* tetragonal Co₂PtFe₄ [I4mm]: PBEsol calculated band gap 0.00 eV
* WSSe [P3m1], +1.5% biaxial strain in the (0001) plane, other dimensions held: GFN1-xTB (tight binding) (remark: doubtful: it relaxed to a cell whose proportions differ from the given one's by over 8%) mean electron effective mass 0.55 electron masses
* cubic PdTaF₆ [Fm3̄m], pressurized to 4 GPa: PBEsol+DMFT largest lasting moment of a d shell in the paramagnet 0.963 μB, largest instantaneous moment of a d shell 1.006 μB
* tetragonal MgHg₂Be₂S₅ [I4̄m2]: MN12-L hole mass (harmonic mean over directions) 0.543 m_e
* monoclinic Pt₃SiGe₄ [Pm]: r²SCAN formation energy -0.25 eV per atom
* orthorhombic Fe₄PtNi [Cmmm], -1.6% (001) biaxial strain: MVS calculated band gap 0.00 eV
* monoclinic Al₄N₃P [Cm]: PBEsol (remark: doubtful: the gap is so narrow that the bands may be inverted) mean electron effective mass 0.26 electron masses
* trigonal Cu₂TeSe₆ [P3̄1m]: PBEsol elastic constant C44 28.54 GPa, Poisson's ratio (Hill average) 0.351, longitudinal speed of sound in a polycrystal 4.135 km/s, transverse speed of sound in a polycrystal 1.980 km/s, elastic Debye temperature 243.9 K
* tetragonal Ag₂Pd₂SbAs [P4mm]: SevenNet-l3i5 (machine-learned potential) elastic constant C11 118.1 GPa, elastic constant C12 120.7 GPa, elastic constant C13 83.53 GPa, elastic constant C33 133.3 GPa, elastic constant C44 10.64 GPa
* tetragonal V₃B₂ [P4/mbm], +0.8% (001) biaxial strain: vdW-DF-cx density of states within about 0.2 eV of the Fermi level 0.391 states/eV per atom
* ε-Cu₃Sn [Pmmn]: r2SCAN+SOC density of states within about 0.2 eV of the Fermi level 0.259 states/eV per atom
* tetragonal Ag₃CuS₂ [I4₁/a], -0.8% (001) biaxial strain: r²SCAN (remark: doubtful) extinction coefficient at 589 nm 0.526
* hexagonal Co₄Ni₃Pd [P6̄m2]: MACE-MPA-0 (machine-learned potential) formation energy 0.05 eV per atom
* trigonal Ga₃B₃As₄Sb₂ [P3m1]: r2SCAN+D3(BJ) (remark: doubtful: it includes the strain energy of another functional's geometry) formation energy 0.08 eV per atom
* tetragonal Y₂Ag₅Si₂ [P4/mmm]: PBEsol bulk modulus 98 GPa
* cubic NbCu₂ [Fd3̄m]: r²SCAN volume 13.7 Å³ per atom